Compound; Case; Functional; Remark; Result
crystalline germanium (Fd-3m) doped to 1.4×10²¹ cm⁻³ with substitutional zinc (3.12 atomic percent); neutral dopants arranged periodically, fixed undoped r2SCAN cell, without spin-orbit interaction, Ec evaluated at L; DFT-r2SCAN; "not checked against measurements; the Fermi level is uncertain"; "Fermi level position below the valence band maximum 0.783 eV; depth of the Fermi level below the CBM 1.087 eV"
vanadium-doped 2H-MoTe₂ (P63/mmc) at a doping level of 2.6×10²⁰ atoms/cm³ (2% Mo-site substitution); neutral dopants periodically arranged in the layered bulk, cell fixed to the undoped r2SCAN+rVV10 one, spin-orbit interaction omitted; LAK on r2SCAN+rVV10 geometries; "not checked against measurements; the sampled k-points may miss some valleys"; "Fermi level position below the valence band maximum 0.050 eV; depth of the Fermi level below the CBM 0.962 eV"
GaSb:C (F-43m, N_C = 5.5×10²⁰ cm⁻³, 3.12% of Sb sites); neutral dopants in a periodic supercell, lattice constants fixed at the undoped r2SCAN+rVV10 values, without SOC; TASK on r2SCAN geometries; not checked against measurements; Fermi energy measured down from the top of the valence band in the dopant-free host with as many holes and a uniform neutralizing background 0.272 eV
Sn-doped GaAs (F-43m, 6.25% of As sites substituted, 1.4×10²¹ cm⁻³); periodic charge-neutral doping, pristine r2SCAN lattice constants, SOC not included; LAK on r2SCAN geometries; not checked against measurements; "Fermi level position below the valence band maximum 0.274 eV; depth of the Fermi level below the CBM 1.444 eV"
InAlP2 (P-4m2) with Cd on 3.12% of the Al sites (3.4×10²⁰ cm⁻³); ordered alloy, periodic array of neutral dopants, at the undoped r2SCAN lattice, no spin-orbit coupling; DFT-r2SCAN; not checked against measurements; "Fermi level depth below the valence band maximum (undoped host, rigid-band approximation, same hole concentration) 0.151 eV; Fermi-level density of states N(EF) for the same number of holes in rigid host bands 4.2e+21 per eV per cm³"
Ge-doped GaP (F-43m, 6.25% of P sites substituted, 1.5×10²¹ cm⁻³); periodic charge-neutral doping, pristine r2SCAN lattice constants, SOC not included; TASK on r2SCAN geometries; not checked against measurements; Fermi energy measured down from the top of the valence band in the dopant-free host with as many holes and a uniform neutralizing background 0.353 eV
As-substituted 2H-MoTe₂ (P63/mmc, 1% of Te replaced, N_As = 2.6×10²⁰ cm⁻³); neutral dopants periodically arranged in the layered bulk, cell fixed to the undoped r2SCAN+rVV10 one, spin-orbit interaction omitted; TASK on r2SCAN+rVV10 geometries; "not checked against measurements; the sampled k-points may miss some valleys"; Fermi energy measured down from the top of the valence band in the dopant-free host with as many holes and a uniform neutralizing background 0.090 eV
N-substituted 2H-MoS₂ (P63/mmc, 2.08% of S replaced, N_N = 7.7×10²⁰ cm⁻³); neutral dopants periodically arranged in the layered bulk, cell fixed to the undoped r2SCAN+rVV10 one, spin-orbit interaction omitted; TASK on r2SCAN+rVV10 geometries; not checked against measurements; "Fermi level position below the valence band maximum 0.328 eV; depth of the Fermi level below the CBM 1.432 eV"